Calculations on the point defect S$_{\mathrm{Se}}$ (site 1 of 8) in a sheet of Hf$_{3}$Se$_{8}$Te$_{2}$Ti$_{2}$ (1 of 16 replaced) with optPBE-vdW (remark: doubtful: it includes the strain energy of another functional's geometry) yield a ΔE$_{sub}$ of -0.49 eV.
Calculations on the point defect Cd$_{\mathrm{Ga}}$ in beta-silver gallate (1 of 8 replaced) with PET-OMat-S+D3(BJ) (machine-learned potential) yield a ΔE$_{sub}$ of 3.29 eV.
Calculations on the point defect Zr$_{\mathrm{Sc}}$ in Mn$_{4}$ScTi (space group F$\bar{4}$3m, no. 216) (1 of 4 replaced) with PBEsol yield a ΔE$_{sub}$ of -0.17 eV.
Calculations on Au substituting for Mg (site 3 of 3) in Mg9In4 (space group I4/m) (1 in 27) with PBEsol yield a ΔE$_{sub}$ of -0.65 eV.
With MACE-MPA-0 (machine-learned potential), we obtain for the point defect Fe$_{\mathrm{Mo}}$ (site 4 of 4) in Mo$_{2}$S$_{3}$Te (space group Pmm2, no. 25) (1 of 8 replaced) (remark: doubtful: it includes the strain energy of another functional's geometry) a ΔE$_{sub}$ of 2.47 eV.
With r2SCAN, we obtain for the point defect As$_{\mathrm{In}}$ in In (indium metal) (space group I4/mmm, no. 139) (1 of 32 replaced) a ΔE$_{sub}$ of 0.41 eV.
Calculations on the point defect F$_{\mathrm{B}}$ in hexagonal hafnium diboride (1 of 16 replaced) with vdW-DF3-opt1 (remark: doubtful: it includes the strain energy of another functional's geometry) yield a ΔE$_{sub}$ of 3.11 eV.
With r2SCAN, we obtain for the point defect Fe$_{\mathrm{Ge}}$ in lonsdaleite germanium (1 of 48 replaced) a ΔE$_{sub}$ of 2.30 eV.
With PBEsol, we obtain for the point defect La$_{\mathrm{Hf}}$ (6-fold site) in Ca$_{4}$Hf$_{4}$O$_{11}$ (space group Pm, no. 6) (1 of 8 replaced) (remark: doubtful: two programs disagree under PBEsol) a ΔE$_{sub}$ of 0.91 eV.
With r²SCAN+D3(BJ)-ATM+SOC, we obtain for the point defect Cd$_{\mathrm{Ga}}$ (site 4 of 4) in AsGa$_{2}$Sb (space group P1, no. 1) (1 of 16 replaced) (remark: doubtful: it includes the strain energy of another functional's geometry) a ΔE$_{sub}$ of 0.93 eV.
With PBEsol, we obtain for the point defect Pt$_{\mathrm{Pd}}$ (next to 6 Cd and 3 Gd) in CdGdPd (space group P31m, no. 157) (1 of 9 replaced) a ΔE$_{sub}$ of -0.31 eV.
With rVV10, we obtain for the point defect La$_{\mathrm{Hf}}$ in HfS$_{3}$ (hafnium trisulphide) (space group P2$_{1}$/m, no. 11) (1 of 8 replaced) a ΔE$_{sub}$ of 0.17 eV.
With r2SCAN, we obtain for the point defect Cu$_{\mathrm{Si}}$ in SiO$_{2}$ (silicon(IV) oxide) (space group P6$_{3}$22, no. 182) (1 of 12 replaced) a ΔE$_{sub}$ of 10.87 eV.
With PET-OMat-S+D3(BJ) (machine-learned potential), we obtain for the point defect Al$_{\mathrm{Si}}$ (site 2 of 4) in P$_{4}$RuSi$_{4}$ (space group P1, no. 1) (1 of 16 replaced) a ΔE$_{sub}$ of 0.24 eV.
Calculations on the point defect In$_{\mathrm{Zn}}$ (next to 12 Zn) in PdZn$_{7}$ (space group Fm$\bar{3}$m, no. 225) (1 of 28 replaced) with AM05 (remark: doubtful: it includes the strain energy of another functional's geometry) yield a ΔE$_{sub}$ of 0.88 eV.
With MACE-MPA-0 (machine-learned potential), we obtain for the point defect Sb$_{\mathrm{As}}$ in Al$_{3}$As$_{2}$CuSe$_{2}$ (space group P$\bar{4}$m2, no. 115) (1 of 8 replaced) a ΔE$_{sub}$ of 0.95 eV.